Computed values

Task: estimate the DFT (r2SCAN) result for the InN (21-30) surface.
Answer: surface energy 1.5 J/m²

Q: What does DFT (r2SCAN) give for Tl8Ru8O27 in P-4m2?
A: The volume is 12 Å³ per atom.

Q: What does hybrid DFT (HSE06) give for triclinic Sn23Sr7Sb2O32 in P1?
A: The calculated band gap is 1.2 eV.

Q: What does DFT (r2SCAN) give for Hf2Os3Ga2 in I4/mmm?
A: The shear modulus is 136 GPa and the Young's modulus is 341 GPa.

Q: What does r2SCANh give for triclinic Mg15SrAs8N24 in P1 (spin-restricted)?
A: The volume is 12 Å³ per atom.

Q: What does DFT (r2SCAN) give for rhombohedral MoMgN2 in R3m?
A: The formation energy is -1.0 eV per atom.

Task: estimate the r2SCAN+U+rVV10 result for triclinic Cu5CdSi8O24H4 in P-1.
Answer: formation energy -2.2 eV per atom

Q: What does r2SCAN+rVV10 give for monoclinic MgSr2N2 in P2_1/m?
A: The magnetic moment is 0.0 μB per atom.